DFT results

Ti2RuNiAl2 in P-6m2
functional: OFR2
average volume per atom: 14.1 Å^3/atom